Q: What does HSE06 ΔSCF on r2SCAN+rVV10 geometries give for a Cl atom (bonded to Si, and to Hf of the surface) of intact adsorbed SiMe3Cl on clean (001)-oriented monoclinic HfO2 surface (at a coverage of 0.95/nm²) (remark: its lab check passed, but had no case like this; the surface is metastable, as it has a lower form; at best metastable, as a reacted form is lower; a bond of the surface opens)?
A: The Cl 2p3/2 core ionization energy (relative to the vacuum level of the surface with no adsorbate, calibrated using one experimental peak) is 206.34 eV.

Task: estimate the PBEsol + non-self-consistent spin-orbit coupling on rescaled r2SCAN geometries result for PdSi in Pnma, no. 62.
Answer: bulk density of states at the Fermi energy 0.261 states/(eV atom)

Task: estimate the rev-vdW-DF2//r2SCAN+rVV10 result for the reaction N-AlCl2* + NH2 → N-AlCl(NH2)* + Cl (ligand's substitution by a radical; following N-H* + AlCl3 → N-AlCl2* + HCl; the grafted Al is bonded to one N and two NH2 of the surface) on AlN(10-10) surface with one NH2 bonded to each topmost Al atom and one H to each topmost N atom (slab area 0.93 nm² per cell) (remark: not checked against measurements).
Answer: pre-reaction adsorption energy (negative = energetically favorable) -0.26 eV, reaction energy from separated reactants to separated products 0.70 eV, energy of reaction with all products still adsorbed, relative to the isolated reactants -0.80 eV and ΔE_des (gaseous product) 1.50 eV

Q: What does HSE06 ΔSCF on r2SCAN+rVV10 geometries give for a C atom (bonded to 3 H and Si; one of 2 alike) of intact adsorbed SiMe2(NMe2)2 on bare Cu2O(111) surface (at a coverage of 0.81/nm²) (remark: its lab check passed, but had no case like this; another termination may be more stable; the surface is metastable, as it has a lower form)?
A: The C 1s core ionization energy (relative to the vacuum level of the surface with no adsorbate, calibrated using one experimental peak) is 289.76 eV.

Q: What does r2SCAN+rVV10 give for a freestanding ZrO2 membrane with (101) faces and 6 cation layers, derived from the tetragonal P42/nmc polymorph (indexed on a 3.6 × 3.6 × 5.2 Å cell, bare, doped with 1 Nb for Zr and 1 N for O per 45 Å² cell, dopants in the middle layers) (remark: not checked against measurements)?
A: The average effective coordination number of Nb is 4.3, the average nearest-neighbor bond length of Nb is 1.955 Å, the average Bader charge on the niobium atoms is 2.71 e, the average number of cations bonded to N is 4, the average nearest-neighbor bond length of N is 2.180 Å and the average Bader charge on the nitrogen atoms is -1.54 e.

Q: What does ωB97M-V//r2SCAN+rVV10 give for the reaction Y(CF3COO)2* + CF3COOH(g) → Y(CF3COO)3* + H* (on O) at a top Y atom (originally bonded to 5 O) on pristine bixbyite Y2O3(111) surface (1.94 nm^2 surface supercell) (remark: not checked against measurements; a state may be metastable)?
A: The reaction energy of ligand uptake is -2.48 eV.

Task: estimate the r2SCAN+rVV10 result for the restructured bare (010) surface of β-Ga2O3 following adsorption of 15.3 molecules of HCl per square nanometer (1.37 nm^2 surface supercell) (remark: a rebuilt layer, which a real surface needn't reach; from a provisional projection).
Answer: ⟨ICOHP⟩ of intact O–Ga back bonds, before modification, surface O sites taking up 1 added H -5.60 eV

Task: estimate the RPBE on r2SCAN geometries result for rhenium at the titanium position (ReTi) in TiAl3 in I4/mmm, no. 139 (Δμ_i ≤ 0 and vacancy E_f ≥ 0 as the only bounds on the rich limits, no limits from other compounds) (remark: not checked against measurements).
Answer: Re impurity formation energy in the Ti-rich limit, referenced to bulk Re 0.58 eV and Re impurity formation energy in the Al-rich limit, referenced to bulk Re -0.98 eV

Task: estimate the r2SCAN meta-GGA result for the O2 interstitial in amorphous In-Ga oxide with a cation ratio of In:Ga = 1:5 (mean across sites adjacent to voids) (remark: a learned potential made the glass; not checked against measurements; only 4 of 8 sites gave a value; it may sooner change its charge at most sites; a lower hop is often missed; one hop doesn't show how mobile it is; the sites that gave a value needn't be typical).
Answer: minimum E_a for one intersite jump of O2 (q = 0) 1.96 eV

Q: What does r2SCAN with HSE06 band edges give for a nickel interstitial (Ni_i) in MgZn3Se4 in P-43m, no. 215 (atomically ordered alloy, growth limit most favourable to defect formation, nickel chemical potential of 0 eV measured from the element) (remark: a lower state may be missing; an unsure finite-size correction; not checked against measurements)?
A: The defect formation energy of the +3 charge state for E_F at the valence band edge is 0.58 eV.

Task: estimate the HSE06 on r2SCAN geometries result for Zn2SnO4 (P4122):Si_Zn 6.25%, 1.5×10²¹ cm⁻³ (ordered neutral dopants, site CN = 4 (O neighbors), undoped-host lattice (r2SCAN), site sym. 2, w/o SOC) (remark: this method missed its lab check; another form is close in energy, and other methods may prefer it).
Answer: ε_F − ε_v 4.832 eV, increase in the optical gap ΔE_g,opt 1.607 eV, optical effective mass of electrons m*_opt 0.564 m0 and bare plasma frequency ω_p 2.75 eV

Task: estimate the PBEsol ΔSCF on r2SCAN+rVV10 geometries result for an F atom (in F5W; bonded to W; F-W 1.87 Å) of the adsorbed product of the step WF6 → WF5* + F* on bare GaAs(110) surface (at a coverage of 0.74/nm²) (remark: its lab check passed, but had no case like this; the product may have lower forms; less sure, as electrons probably drifted into a level that the hole pulls down).
Answer: F 1s core ionization energy (relative to the vacuum level of the surface with no adsorbate, calibrated using one experimental peak) 689.37 eV